1. stannite-type Ag₂ZnGeS₄: r2SCAN mass density 4.672 g/cm³, average distance from each atom to its closest neighbor 2.330 angstrom, a-axis lattice constant 5.322 angstrom, unit-cell edge length c 12.10 angstrom, average of the 4 shortest interatomic distances from the Ge site 2.240 angstrom [lab value: a = 5.75, c = 10.343 Å (tetragonal); Ag2ZnGeS4 (tetragonal): density 4.6799 g/cm³ (calculated from X-ray lattice parameters)]
2. Hf1 Se8 Zr3 in Amm2: PBE mass density 6.204 g/cm³, average distance from each atom to its closest neighbor 2.689 angstrom, a-axis lattice constant 4.650 angstrom, b 9.264 angstrom, unit-cell edge length c 13.47 angstrom, average of the 2 shortest interatomic distances from the Se site 2.692 angstrom
3. O2 Sn1 in I4/mmm: PBEsol mass density 2.836 g/cm³, average distance from each atom to its closest neighbor 1.919 angstrom, a-axis lattice constant 10.63 angstrom, unit-cell edge length c 6.249 angstrom, average of the 4 shortest interatomic distances from the Sn site 1.922 angstrom [lab value: O2 Sn1 (P42/mnm): density 6.95 g/cm³ (298 K)]
4. Cl3 Sb3 Sr2 Zr2 in Amm2: PBE mass density 4.365 g/cm³, average distance from each atom to its closest neighbor 2.845 angstrom, a-axis lattice constant 6.469 angstrom, b 7.078 angstrom, unit-cell edge length c 13.78 angstrom, average distance from the Sb site to its first coordination shell 2.859 angstrom
5. S5 Ta1 V1 in Pm: PBEsol mass density 4.652 g/cm³, average distance from each atom to its closest neighbor 2.283 angstrom, a-axis lattice constant 4.593 angstrom, b 4.152 angstrom, unit-cell edge length c 7.343 angstrom, angle β between the conventional lattice vectors a and c 91.54 degrees
6. Na1 O6 Sc1 Zr2 in Fm-3m: PBE mass density 4.146 g/cm³, average distance from each atom to its closest neighbor 2.225 angstrom, a-axis lattice constant 8.218 angstrom, average of the 12 shortest interatomic distances from the Sc site 2.905 angstrom
7. WVGeSi3 in Cm: r2SCAN mass density 8.053 g/cm³, average distance from each atom to its closest neighbor 2.581 angstrom, a-axis lattice constant 8.481 angstrom, b 3.212 angstrom, unit-cell edge length c 6.393 angstrom, angle β between the conventional lattice vectors a and c 112.0 degrees
8. Co3 Mg1 O4 in Cm: PBE mass density 4.618 g/cm³, average distance from each atom to its closest neighbor 1.969 angstrom, a-axis lattice constant 11.84 angstrom, b 3.260 angstrom, unit-cell edge length c 5.611 angstrom, angle β between the conventional lattice vectors a and c 118.3 degrees
9. C1 Sn1 in P6₃/mmc: PBE+D3(BJ) mass density 4.861 g/cm³, average distance from each atom to its closest neighbor 2.070 angstrom, a-axis lattice constant 3.586 angstrom, average of the 3 shortest interatomic distances from the Sn site 2.070 angstrom
10. Ge1 O4 Sn1 in P6₃mc: r2SCAN mass density 2.891 g/cm³, average distance from each atom to its closest neighbor 1.751 angstrom, a-axis lattice constant 5.922 angstrom, unit-cell edge length c 9.658 angstrom, average of the 4 shortest interatomic distances from the Sn site 1.905 angstrom
11. NaAlSTe in Pmm2: r2SCAN mass density 3.097 g/cm³, average distance from each atom to its closest neighbor 2.496 angstrom, a-axis lattice constant 3.874 angstrom, b 4.194 angstrom, unit-cell edge length c 6.918 angstrom, average of the 4 shortest interatomic distances from the Na site 2.883 angstrom
12. Hg1 In2 Te4 in Fmm2: r2SCAN mass density 6.191 g/cm³, average distance from each atom to its closest neighbor 2.828 angstrom [lab value: Hg1 In2 Te4 (defect chalcopyrite (uncertain), I-4): density 6.3 g/cm³]
13. Pd2AuIn2 in P3m1: PBEsol mass density 11.27 g/cm³, average distance from each atom to its closest neighbor 2.666 angstrom, a-axis lattice constant 4.458 angstrom, unit-cell edge length c 5.471 angstrom, average of the 11 shortest interatomic distances from the Pd site 2.828 angstrom
14. Co1 Ru1 in Pm-3m: PBE mass density 10.64 g/cm³, average distance from each atom to its closest neighbor 2.532 angstrom, a-axis lattice constant 2.923 angstrom, average of the 8 shortest interatomic distances from the Co site 2.532 angstrom
15. alpha-Sn, at 0.5 GPa: PBE mass density 5.416 g/cm³, average distance from each atom to its closest neighbor 2.870 angstrom, min. NN distance for Sn 2.870 angstrom [lab value: Sn (grey, diamond, Fd-3m) at ambient pressure: density 5.75 g/cm³ (298 K)]
16. Se5 Ta1 V1 in P2/m: PBEsol mass density 5.526 g/cm³, average distance from each atom to its closest neighbor 2.427 angstrom, a-axis lattice constant 4.939 angstrom, b 4.854 angstrom, unit-cell edge length c 15.71 angstrom, angle β between the conventional lattice vectors a and c 90.04 degrees